Computed values

Task: estimate the r2SCAN+rVV10 result for a surface Ga atom (bonded to 3 As, and to Cl of the adsorbate; 0.3 Å below the adsorbate-free surface's top heavy atom) beside the adsorbed product of the step HfCl4 → HfCl3* + Cl* on clean GaAs(110) surface (at a coverage of 0.74/nm²) (remark: the product may have lower forms).
Answer: shortest bond length Ga-As 2.43 Å, longest bond length Ga-As 2.56 Å and bond length Ga-Cl (to the adsorbate) 2.19 Å